Calculated properties

Crystal; Space group; Functional; Energy of the lowest plasmon by DMFT, for the best-conducting or the mean polarisation [eV]
Hf2TiN3; I4/mmm; r2SCAN+DMFT at 600 K with no U on the anions, paramagnetic; 3.27